Simulation summary

KB2TaO6 (Pmn21) / DFT-r2SCAN / unit-cell parameter a: 7.430 Å / unit-cell parameter b: 3.910 Å / c-axis length: 9.284 Å
L21 TiCo2Al, tungsten substitutional on titanium (W_{Ti}), doped with 25% tungsten / DFT-PBEsol / unit-cell parameter a: 5.787 Å / average distance from the dopant site to its 8 nearest neighbors: 2.487 Å / ΔV/V (per-atom volumes): 1.289 %
Sr2FeNbO6 (strontium iron niobate) (Fm-3m, no. 225), zinc substitutional on iron (Zn_{Fe}), 1 out of 4 / DFT-r2SCAN (remark: not the ground state) / unit-cell parameter a: 7.941 Å / average distance from the dopant site to its 6 nearest neighbors: 2.040 Å / ΔV/V (per-atom volumes): -0.462 %
monoclinic zinc diarsenide, antimony substitutional on zinc (Sb_{Zn}) (site 2 of 2), 1 out of 8 / DFT-r2SCAN / unit-cell parameter a: 9.519 Å / unit-cell parameter b: 7.752 Å / c-axis length: 8.117 Å / average distance from the dopant site to its 4 nearest neighbors: 2.783 Å / ΔV/V (per-atom volumes): 3.387 %